First-principles data

revTPSS run on TiHfSi2O8 [I-4m2], neutral Ti antisite on the Si site (site 1 of 2), 36-atom cell, from the pure elements (remark: doubtful: it includes the strain energy of another functional's geometry) finished: formation energy E_f = 0.88 eV
LDA run on B20 MnSi [P213], (001) surface plane, 9.0 Å film finished: electron work function = 4.26 eV